{"compound": "RbFePBr", "space_group": "Cc", "system": "under uniaxial strain of +2% in the [001] direction", "method": "r2SCAN", "remark": "doubtful", "D(E) averaged from about 0.2 eV below to about 0.2 eV above EF [states/eV per atom]": 0.545}
{"compound": "Cd₄CI₄", "space_group": "I4/mmm", "method": "LAK", "remark": "doubtful", "D(E) averaged from about 0.2 eV below to about 0.2 eV above EF [states/eV per atom]": 0.041}